a cluster of 6 Rh atoms on Si(111) with each top Si atom bonded to one CH3 (lowest-energy structure found, unreacted with the surface) was studied in HSE06+D3(BJ)//r2SCAN+rVV10 (remark: the same calculation in r2SCAN+rVV10 missed its lab check; may include a change of the surface itself; an atom lies within the surface; includes the cost of raising sunken adatoms to the surface; rests on an intact structure that is metastable against reacting with the surface), where its binding energy per atom relative to isolated adatoms (positive = bound) equals -1.58 eV. aluminum cluster (n = 3) on a bare TiN(111) substrate with an titanium-terminated surface (lowest-energy structure found, unreacted with the surface) was studied in RPBE (remark: the same calculation in r2SCAN+rVV10 missed its lab check; the program warned about an electronic state; the slab's magnetism may be an artefact), where its binding energy per atom relative to isolated adatoms (positive = bound) equals 0.39 eV and its dissociation energy for loss of one atom as an isolated adatom equals 0.83 eV. Within rev-vdW-DF2, Sn_3 cluster on α-cristobalite SiO2(101) with 4.9 single silanols per nm² (lowest-energy structure found, unreacted with the surface) (remark: the same calculation in r2SCAN+rVV10 missed its lab check; the flat form isn't level) is found to have a binding energy per atom relative to isolated adatoms (positive = bound) of 1.37 eV and a dissociation energy for loss of one atom as an isolated adatom of 2.35 eV.